## ordered In₀.₂₅Ga₀.₅Al₀.₂₅As₀.₅P₀.₅ (space group P2)
r2SCAN+D4 results
remark: doubtful: it includes the strain energy of another functional's geometry
formation energy referenced to the P4̄2m phases of InGa₂AlP₄ and InGa₂AlAs₄: 6.861 meV/atom